Calculated properties

compound	symmetry	system	method	energy in LDA above the mixture of its competing phases [meV per atom]
Ba3TeS2	Pnma	compare: mixture	LDA against the same mixture relaxed again	36
Fr₄SrCdPo₄	I222	compare: mixture	LDA against the same mixture relaxed again	49
Tl₂RaGeTe₄	P4̄2₁c	compare: mixture	LDA against the same mixture relaxed again	-3
Ag3GaI4	Cm	compare: mixture	LDA against the same mixture relaxed again	118
Cs₂KLi₂I₅	Pnma	compare: mixture	LDA against the same mixture relaxed again	22
MnNi₂	I4/mmm	compare: mixture	LDA against the same mixture relaxed again	9
CoPd₃Ge₂	P6̄2m	compare: mixture	LDA against the same mixture relaxed again	54
Ti₁₃Mn₅Cu₆O₄	R3̄m	compare: mixture	LDA against the same mixture relaxed again	-47